First-principles data

At the optB86b-vdW level, cubic strontium fluoride (Fm3̄m) shows a TO phonon frequency at Γ of 216 cm-1. In the lab, it shows a zone-centre TO phonon of 223 cm⁻¹.